According to r2SCAN, Au3Zn (R2) has a mean Bader effective charge Q_B of Au of -0.23 e and a mean Bader effective charge Q_B of Zn of 0.69 e.
According to r2SCAN, Ru3ScSn2 in P-3m1, No. 164 has an interband ε_2 at 0.5 eV of 41, an interband ε_2 at 0.75 eV of 22, an interband ε_2 at 1 eV of 16, an interband ε_2 at 1.25 eV of 15, an interband ε_2 at 1.5 eV of 16 and an interband ε_2 at 2 eV of 18.
At the r²SCAN+rVV10 level, Br6Na2SbTl in R3, No. 146 shows an n-type DOS effective mass of 6.8 mₑ, a conduction band effective density of states N_c at room temperature of 4.5e+20 per cm³, an energy separation between the two lowest conduction bands of 0.00 eV, a m_h* of 0.88 mₑ, a m_dh* of 0.84 mₑ and an effective density of states for holes at room temperature of 1.9e+19 per cm³.
According to r2SCAN, Au3BiLa in Cmcm, No. 63 has a ΔE_f of -0.6 eV/atom.
At the r2SCAN level, CaGa4In in P6/mmm, No. 191 shows a ρ × λ (worst axis) of 19.1 ×10⁻¹⁶ Ω m².
At the r2SCAN level, AgCoLa in Pmma, No. 51 shows a density of states at the Fermi energy of 0.55 per eV per atom.
At the r²SCAN+rVV10 level, BeF2H6N2 in P21/c, No. 14 shows an elastic constant C46 of -4.7 GPa.
At the r²SCAN+U shifted to the HSE06 gap level, MgO4V2 in P1, No. 1 shows a long-wavelength index of refraction of 2.07, an electronic dielectric constant of 4.29, a real part of the complex refractive index at 589 nm of 2.17, a zero-frequency electronic birefringence Δn(0) of 0.069, a double refraction for 589 nm light of 0.098 and an absorption threshold for vertical transitions at α = 1 μm⁻¹ of 2.75 eV.
At the r2SCAN level, La5AgGa4 in P4/mmm shows a compression modulus of 55 GPa.
At the r2SCAN level, NV3Zn2 in P4132, No. 213 shows an interband ε_2 at 0.5 eV of 83, an interband ε_2 at 0.75 eV of 48, an interband ε_2 at 1 eV of 41, an interband ε_2 at 1.25 eV of 39, an interband ε_2 at 1.5 eV of 32 and an interband ε_2 at 2 eV of 21.
According to r2SCAN, Ag3Ca2 in Cmce, No. 64 has a Drude plasma frequency of 4.47 eV, a square root of the mean-square Fermi velocity of 6.40 ×10⁵ m/s, a bulk resistivity × electron mean free path of 17.0 ×10⁻¹⁶ Ω m², a minimum plasma frequency of 3.68 eV, a maximum Drude plasma frequency of 5.44 eV and a ρλ along the most favorable axis of 12.8 ×10⁻¹⁶ Ω m².
At the r2SCAN level, Au2Ca6In in Immm, No. 71 shows a total spin magnetic moment with spin-orbit coupling of 0.04 μB per formula unit.
At the r2SCAN level, Np-237 Mossbauer data on Ce2K3N6Np in C2/m, No. 12 shows a Np Mössbauer isomer shift with respect to NpAl2 of -64 mm/s, a neptunium nuclear quadrupole coupling e²Qq of 132.41 mm/s, a principal component of the electric field gradient at the neptunium site of 67.7 ×10²¹ V/m² and a η_Q(Np) of 0.01.
According to r²SCAN+rVV10, InPaS4Tl2 in P2/m, No. 10 has a mean Bader basin volume V_Bader of Tl of 31.1 Å3, a mean Bader basin volume V_Bader of In of 25.6 Å3, a mean Bader basin volume V_Bader of Pa of 19.4 Å3 and a mean Bader basin volume V_Bader of S of 28.2 Å3.
According to r2SCAN, Rh3PdZn4 in P4/mmm has a principal component of the electric field gradient at the palladium site of -2.22 ×10²¹ V/m², a η_Q(Pd) of 0.00, a modulus of the palladium nuclear quadrupole coupling e²Qq/h of 35.4 MHz and a highest pure quadrupole resonance frequency of palladium of 10.6 MHz.
At the r2SCAN level, PdPtGe2 in Pmc21 shows a cell volume per atom of 16 Å^3/atom.